DFT results

1. Sc10Ge3Te3 (space group P-62m), neutral Sc-on-Te antisite, 32-atom cell: GGA-PBEsol electronic density of states near the Fermi level (within about 0.4 eV) 0.905 states/eV per atom
2. YCo$_4$Sn$_6$ (space group I$\bar{4}$2m, tetragonal): r²SCAN E$_{form}$ -0.1 eV/atom
3. SrMgAg (space group Pnma, orthorhombic), (100) surface, 7.7 Å film: r²SCAN (remark: doubtful) electronic density of states near the Fermi level (within about 0.2 eV) 0.604 states/eV per atom
4. Ag$_3$ZnIn$_3$ (space group P6$_3$/mmc, hexagonal): HSEsol electronic density of states near the Fermi level (within about 0.4 eV) 0.278 states/eV per atom